DFT results

compound & space group & method & density of states at the Fermi level [per eV per atom] \\
\hline
Sc6Mg5Bi & Cmmm & DFT (r2SCAN) & 0.75 \\
tetragonal Ni$_{2}$RhPt$_{9}$ & P4/mmm & DFT (r2SCAN) & 1.17 \\